DFT results

Task: estimate the r2SCAN meta-GGA result for MnRhPdSn (I-4m2).
Answer: magnetization M 0.0 Bohr magnetons per atom

Task: estimate the r2SCAN meta-GGA result for HfCo₂SiB (I4mm).
Answer: ε″ (interband, 3 eV) 11 and ε″ (interband, 5 eV) 9.4